Calculated properties

| Crystal | Space group | System | Method | Remark | Result |
|---|---|---|---|---|---|
| surface reaction Mo(C<sub>6</sub>H<sub>6</sub>)<sub>2</sub>_ads → Mo(C<sub>6</sub>H<sub>6</sub>)_ads + C<sub>6</sub>H<sub>6</sub>_ads on Mo(110) with a H precoverage of 11.4 × 10¹⁴ atoms/cm² | - | lateral cell area: 1.75 nm² | harmonic transition-state theory on optB88-vdW//rev-vdW-DF2 | the same calculation in rev-vdW-DF2 missed its lab check on clean surfaces' barriers; any barrier to entering the layer is left out; DFT didn't follow the whole path; may be too fast, as any rise to the separated fragments isn't counted | log₁₀ of the reaction probability per gas-surface collision at 300 °C, without blocking by the layer -0.3 |
| m-O<sub>2</sub>Zr | - | Ba-for-Zr substitution (BaZr), charge -1, spin 1/2, about C1 symmetry, nucleus: Zr with 7 O at 2.01 to 2.74 Å, 2.74 Å from the atom with the most spin | hybrid DFT (HSE06) | this charge is never the stable one; the isotropic part lacks core polarization | Zr-91 spin-dipolar hyperfine constant A<sub>dip</sub> (A∥ = A<sub>iso</sub> + 2A_dip) 0.31 MHz |
| hydroxylated α-Al<sub>2</sub>O<sub>3</sub>(1-102) with 4.1 μ1-OH and 4.1 bridging OH per nm² | - | ordered monolayer of the aminosilane C10H17NSi (O-H* + R-SiMe2(NMe2) → O-SiMe2R* + HNMe2, R = phenyl), 2.74 molecules/nm², 2 per cell | rev-vdW-DF2 | this kind of calculation missed its lab check; such changes were mostly too negative | work function shift ΔΦ on coating (vacuum-level step, excluding band bending) 0.11 eV |
| a shorted capacitor of polar (Pca21) Hf0.5Zr0.5O2 (001) on Ti-ended TiN(111) and under Au(111) | - | 8 cation planes thick, ordered alloy, rock-salt TiN and fcc Au strained to fit the film, abrupt single-domain model, polarization counted from cubic fluorite, polarized away from the top interface, planes counted from the interface that the polarization points away from | r2SCAN+rVV10 | not checked against measurements; the film became distorted at an interface | out-of-plane polar offset Δz(cation–anion) at cation plane 2 0.26 angstrom; out-of-plane polar offset Δz(cation–anion) at cation plane 3 0.18 angstrom; out-of-plane polar offset Δz(cation–anion) at cation plane 4 0.20 angstrom; out-of-plane polar offset Δz(cation–anion) at cation plane 5 0.20 angstrom; out-of-plane polar offset Δz(cation–anion) at cation plane 6 0.20 angstrom; out-of-plane polar offset Δz(cation–anion) at cation plane 7 0.13 angstrom |
| non-crystalline In-Zn oxide of metal composition In:Zn = 1:2 | - | O atom (of a hydroxyl; neighbours Zn at 1.88 Å (which has 4 O), In at 2.13 Å (5 O); H at 1.016 Å; 1.02 Å from the defect) at interstitial H (charge +1; as a hydroxyl; nearest metals Zn at 2.3 Å, In at 2.7 Å, Zn at 2.8 Å, In at 2.9 Å and Zn at 3.0 Å) | r2SCAN with half a core hole | such values missed their lab check; a learned potential made the glass; includes a lasting rearrangement of the glass | O K-edge NEXAFS onset shift referenced to the same atom without the defect 1.13 eV; O K-edge absorption centroid shift relative to the same atom without the defect 1.11 eV |
| amorphous multicomponent oxide with In, Ga and Zn cations in a mole ratio of 2:1:2 | - | Zn atom (bonded to 5 O at 1.98 to 2.49 Å), defect-free quenched configuration #6 | r2SCAN with semicore states | such values missed their lab check; a learned potential made the glass | ⁶⁷Zn quadrupolar coupling constant C_Q 27.6 MHz |
| cubic Y2O3 | Ia-3 | Al on Y's site next to Si on Y's site, charge +1, on the Y site with 6 O at 2.28 Å and the Y site with 6 O at 2.25 to 2.33 Å, atom: O with 1 Si at 1.66 Å and 2 Y at 2.42 to 2.47 Å, 1.7 Å from the defect | DFT (r2SCAN) | - | QTAIM atomic charge of O in the ground state -1.58 e; O Bader charge variation ΔQ with respect to the perfect lattice -0.11 e |
| Ni(111) (clean surface) | - | O atom (in C5MoO5; bonded to C, and to Ni of the surface; one of 2 alike) of reacted Mo(CO)6 (split into C5MoO5 (on Ni) and CO (on Ni)), surface coverage 1.20 nm⁻² | r2SCAN ΔSCF on r2SCAN+rVV10 geometries | its lab check passed, but had no case like this; other products may be lower | O 1s binding energy (referenced to the Fermi level, calibrated to one measured line) 530.97 eV |
| Sr+Ge co-substituted AlN in the zinc blende structure (cation site fractions: Sr 12.5%, Ge 12.5%) | - | zero pressure, one Al<sub>36</sub>Sr<sub>6</sub>Ge<sub>6</sub>N<sub>48</sub> SQS | DFT-LDA | not checked against measurements | a 4.483 angstrom |
| AlN(10-10) slab, otherwise clean | - | reaction AlCl3(g) + NH2* → NH(AlCl2)* + HCl(g) (exchange with a surface group; the two bonds swap partners) at a surface Al atom, with H bound to one N next to the site, in a cell of 1.23 nm² | HSE06-D3(BJ)//r2SCAN+rVV10 | its k-points omit Γ, so the gap may be too wide | calculated E<sub>LUMO</sub> − E<sub>HOMO</sub> of the thin slab before the step (surface states counted) 3.99 eV; slab HOMO energy vs. vacuum before reaction -6.09 eV; lowest unoccupied eigenvalue of the slab prior to the step (E<sub>vac</sub> = 0) -2.10 eV; calculated HOMO–LUMO gap of the thin slab after reaction (including surface states, any gaseous by-product removed) 4.04 eV; energy of the slab's highest occupied state with respect to vacuum after reaction and desorption of any gaseous byproduct -6.39 eV; vacuum-referenced LUMO level of the slab after the step and desorption of any gaseous product -2.35 eV |
| Cp adsorbed on Ni/Si-terminated NiSi(111) precovered with 10.4 O per nm² | - | lateral cell area: 1.16 nm² | optB88-vdW//rev-vdW-DF2 | the same calculation in rev-vdW-DF2 missed its lab check on clean surfaces; the layer has a lower arrangement that the search missed; the search may have missed a lower arrangement of the layer; may include a further rebuilding of the surface | formation energy (reference species: CH<sub>4</sub>(g), H<sub>2</sub>(g)) 5.43 eV; weakening of adsorption relative to the clean surface (positive if weaker) 1.11 eV |
| gaseous Mg(OH)(OtBu) | - | name: (tert-butoxo)(hydroxo)magnesium | binary-encounter-Bethe (BEB) theory on G0W0 levels//ωB97X-D3(BJ) | not checked against measurements | energy of the electron-impact ionisation cross-section maximum 75 eV |
| amorphous multicomponent oxide with In, Ga and Zn cations in a mole ratio of 5:1:3 | - | Ga atom (bonded to 5 O; 3.63 Å from the defect) at interstitial H (charge +1; as a hydroxyl; nearest metals Zn at 2.3 Å, Zn at 2.4 Å, Zn at 2.6 Å, In at 2.8 Å and Zn at 3.0 Å) | DFT (r2SCAN) | not checked against measurements; a learned potential made the glass; without the cell's charged background, about 0.2 eV higher per unit of positive charge; with the core hole its sign may differ | initial-state contribution to the Ga 1s binding energy shift from the average over Ga atoms in the defect-free film -0.30 eV; initial-state Ga 1s core-level binding energy shift relative to the same atom in the defect-free structure -0.03 eV |
| monoclinic HfO2 | P21/c | Au on Hf's site, charge -3, Au relaxed off the site, like an interstitial beside a vacancy, no free-carrier scattering, 1e20 defects/cm³ | HSE06 (partly with r2SCAN force constants) + T-matrix and Boltzmann transport | the same calculation in r2SCAN missed its lab check on dopants that give free carriers; the defect's scattering is probably a little low; the host's anharmonic force constants fit less well than usual | average inverse relaxation time for phonon-defect scattering at 1.5 THz (force-constant change ΔK only) 50 ns⁻¹; average inverse relaxation time for phonon-defect scattering at 2 THz (force-constant change ΔK only) 170 ns⁻¹; average inverse relaxation time for phonon-defect scattering at 3 THz (force-constant change ΔK only) 120 ns⁻¹; average inverse relaxation time for phonon-defect scattering at 4 THz (force-constant change ΔK only) 110 ns⁻¹; average inverse relaxation time for phonon-defect scattering at 6 THz (force-constant change ΔK only) 140 ns⁻¹; average inverse relaxation time for phonon-defect scattering at 8 THz (force-constant change ΔK only) 160 ns⁻¹ |
| Al(111) (clean) | - | band of the rock of CH3 bonded to N (the 3rd highest in wavenumber of 3 such; one mode per cell) at the reacting site before the step SiMe3* → SiMe2* + Me* (earlier: SiMe3(NMe2) dissociates at its bond to NMe2), A<sub>cell</sub> = 1.1 nm² | rev-vdW-DF2 | not checked against measurements | per-cell infrared absorption intensity for light polarized normal to the surface 0.0 km/mol |
| WSi2 | I4/mmm | Be on W's site, rich limits set by the pure elements or spontaneous vacancies, ignoring other compounds | DFT (r2SCAN) | not checked against measurements; may not be converged with the cell's size | solution energy of Be under W-rich conditions, relative to bulk Be 3.80 eV; solution energy of Be under Si-rich conditions, relative to bulk Be 2.87 eV |
| hexagonal NTa | P-6m2 | Bi diffusing by the vacancy mechanism, Ta-site substitutional–vacancy pair, vacancy also on the Ta site | DFT (r2SCAN) | a structure wasn't relaxed in its final electronic state | net atomic charge of Bi from Bader analysis, lowest-energy state 0.96 e; magnetic moment of Bi in the lowest-energy state 0.01 Bohr magnetons; defect relaxation volume in the ground state 4.6 Å^3; shortest Bi-N distance in the lowest-energy state 2.34 angstrom; shortest Bi-Ta distance in the lowest-energy state 2.96 angstrom |
| unmodified cobalt (0001) | - | ordered monolayer of the thiol C18H38S (R-SH → RS* + ½ H2, R = octadecyl), 5.44 molecules/nm², 2 per cell | rev-vdW-DF2 | not checked against measurements; uncertain by about 0.2 μB | spin moment change Δm<sub>s</sub> of the FM slab on coating -0.5 μB per molecule |
| amorphous multicomponent oxide with In, Ga and Zn cations in a mole ratio of 1:3:6 | - | Zn atom (bonded to 4 O; 2.34 Å from the defect) at interstitial H (charge +1; as a hydroxyl; nearest metals Zn at 2.3 Å, Zn at 2.4 Å, Zn at 2.5 Å, Zn at 2.6 Å and In at 2.8 Å) | HSE06 on r2SCAN geometries | such values missed their lab check; a learned potential made the glass; includes a lasting rearrangement of the glass | ⁶⁷Zn quadrupolar coupling constant C_Q 19.1 MHz |
| non-crystalline Ga-Zn oxide of metal composition Ga:Zn = 1:5 | - | O atom (bonded to 2 Ga and 2 Zn; to 2 Ga and 1 Zn without the defect; 3.54 Å from the defect) at interstitial H (charge -1; as a hydroxyl; nearest metals Zn at 2.4 Å, Zn at 2.6 Å, Zn at 2.7 Å, Zn at 2.7 Å and Zn at 2.7 Å) | DFT (r2SCAN) | not checked against measurements; a learned potential made the glass; metals trap two of the electrons, and in HSE06 such forms are almost never as stable as charge +1; includes a lasting rearrangement of the glass; without the cell's charged background, about 0.2 eV higher per unit of positive charge; with the core hole its sign may differ | initial-state contribution to the O 1s binding energy shift from the average over O atoms in the defect-free film 0.38 eV; initial-state O 1s core-level binding energy shift relative to the same atom in the defect-free structure -0.01 eV |
| Al(CH<sub>3</sub>)<sub>2</sub>Cl* → Al(CH<sub>3</sub>)Cl* + CH<sub>3</sub>* on the (110) face of RhAl, Al/Rh-terminated, with 11.9 F nm⁻² preadsorbed | - | lateral cell area: 1.01 nm² | harmonic transition-state theory on r2SCAN+rVV10//rev-vdW-DF2 | the same calculation in rev-vdW-DF2 missed its lab check on clean surfaces' barriers; the layer has a lower arrangement that the search missed; the saddle has no imaginary mode on a rigid slab; the surface itself rearranges; the layer rearranges into a higher form than its reference, and a lower one may exist; may include a further rebuilding of the surface; any barrier to entering the layer is left out; may be too fast, as any rise to the separated fragments isn't counted | log₁₀ of the reaction probability per gas-surface collision at 300 °C, without blocking by the layer 0.0 |
| W(110) (clean) | - | band of the antisymmetric C-H stretch of CH3 bonded to C (2 modes per cell) at the reacting site after the step EtSH → SEt* + H* (EtSH dissociates at a bond to H), A<sub>cell</sub> = 1.1 nm² | DFT (PBEsol) | the product may have lower forms | ⟨d⟩ of the stretching bonds 1.104 angstrom |
| tetragonal ordered Mg<sub>0.5</sub>Zn<sub>0.5</sub>Se | P-4m2 | Ga-for-Zn substitution (GaZn), ordered alloy | r2SCAN+rVV10 | - | nearest-neighbour Ga–Se distance, charge state +1 2.42 angstrom; Ga dopant offset from the lattice site at q = +1 0.00 angstrom |
| Pd(111)/Al<sub>0.67</sub>Sc<sub>0.33</sub>N(0001)/Pt(111) capacitor, listed top to bottom, with wurtzite Al<sub>0.67</sub>Sc<sub>0.33</sub>N, short-circuited | - | 8 cation planes thick, ordered alloy with zigzag chains of the rarer cation, fcc Pt and fcc Pd strained to fit the film, abrupt single-domain model, polarized away from the top interface | r2SCAN+rVV10 | not checked against measurements | internal electric field along the film normal (positive along the polarization) 0.6 MV/cm |
| wurtzite GaN | P63mc | Mn on Ga's site, charge +2, 2 unpaired electrons | DFT (r2SCAN) | - | Mn–N interatomic distance (4 closest N neighbours) 1.82 angstrom; k<sub>stretch</sub>(Mn–N) for the 4 nearest N atoms 11.8 eV/Å² |
| the reactant complex of the gas-phase oxidative addition Rh(C2H4)(acac) + CH4 → RhH(C2H4)(acac)(CH3) | - | singlet; acac: acetylacetonate | ωB97M-V//ωB97X-D3(BJ) | not checked against measurements | relative enthalpy ΔH at 298 K (isolated reactants taken as zero) -50.4 kJ/mol |
| HfZrO4 | Pc | Al on Zr's site next to F on O's site, polar orthorhombic phase, Hf and Zr in alternate (001) planes, charge +1, spin 1/2, on the O site with 2 Hf and 1 Zr at a mean 2.11 Å, about C1 symmetry, nucleus: Al with 5 O at 1.87 to 1.97 Å, part of the defect, 1.89 Å from the atom with the most spin | PBEsol on HSE06 geometries | a lower, rearranged state exists | aluminum-27 nuclear quadrupole coupling eQV_zz/h 10.6 MHz; ∫(ρ↑ − ρ↓) dV over the atom's Voronoi cell -0.008 electrons |
| the reaction Hf(NH2)Cp2* → HfCp2* + NH2* on Hf/N-terminated HfN(100) | - | - | r2SCAN+rVV10//rev-vdW-DF2 | the same calculation in rev-vdW-DF2 missed its lab check | intrinsic activation energy of the surface step, from the adsorbed reactant 1.22 eV |
| InP | F-43m | recoiling P atom, bonded to 4 In, 144-atom cell at 0 K, kicked about 3° off [110], 33° from pointing at a bonded neighbour, on a line that passes 0.2 Å from the P atom 4.2 Å ahead, one trajectory after a recoil of 17.2 eV | r2SCAN molecular dynamics | - | distance of the primary knock-on atom (PKA) from its initial position at 434.41 fs 6.81 angstrom; distance of the primary knock-on atom (PKA) from its initial position at 653.37 fs 5.27 angstrom; distance of the primary knock-on atom (PKA) from its initial position at 976.86 fs 5.14 angstrom |
| Ge(111), with one H on each top Ge atom | - | etch step (*Ge)GeH(OH)2 → *GeH + Ge(OH)2(g) (Ge(OH)2 leaving), 1.25 nm² cell | HSE06-D3(BJ)//r2SCAN+rVV10 | its k-points omit Γ, so the gap may be too wide | calculated thin-slab energy gap before the reaction step, taking surface states into account 1.82 eV; slab HOMO energy vs. vacuum before the reaction step -4.92 eV; vacuum-referenced lowest unoccupied eigenvalue of the slab prior to the step -3.10 eV; calculated band gap of the thin slab at the transition state, including surface states 1.60 eV; calculated HOMO–LUMO gap of the thin slab after the step (including surface states, any gaseous product removed) 1.82 eV; E<sub>HOMO</sub> − E<sub>vac</sub> of the slab (after the step, any gaseous product desorbed) -4.87 eV |
| amorphous multicomponent oxide with In, Ga and Zn cations in a mole ratio of 2:1:1 | - | Ga atom (with a share of the trapped electrons; neighbours O at 1.94, 2.04 and 2.04 Å; H at 1.73 Å; nearest metal In at 2.66 Å; 1.53 Å from the defect) at an O vacancy holding one H (charge -1; as H on metal; the missing O was bonded to 1 In, 1 Ga and 1 Zn; nearest metals Ga at 1.5 Å, In at 1.9 Å, Zn at 2.4 Å, Ga at 3.4 Å and Ga at 3.6 Å) | HSE06 ΔSCF on r2SCAN geometries | not checked against measurements; a learned potential made the glass; it may ionize in a larger cell; metals trap two of the electrons, and in HSE06 such forms are almost never as stable as charge +1; without the cell's charged background, about 0.2 eV higher per unit of positive charge | Ga 2p core-level binding energy shift relative to the Ga average in the defect-free film -0.46 eV |
| polar orthorhombic (Pca21) HfO2 with Sc on 6.25% of the cation sites and compensating vacancies on 1.56% of the O sites | - | clamped to the polar phase's (111) plane at +3% biaxial strain, in its own lowest orientation, one quasi-random Hf30Sc2O63 cell | r2SCAN+rVV10 | - | volume/cation 34.25 Å^3; average biaxial film stress σ<sub>f</sub> (compressive negative) 8.6 GPa |